DFT results

crystal; symmetry; theory; ΔHf [eV/atom]
YbRhGe; #62; r²SCAN; -0.92
LuCuGa3; #119; r²SCAN; -0.44
CeMgNi4; #216; r2SCAN+rVV10; -0.32
Ba2TaMo3P4; #132; GGA-PBE; -0.72